Al4Co2Ru3Ta (space group No. 38), (010) face, 8.4 Å thick layer by DFT (PBEsol) → magnetic moment 0.02 μB/atom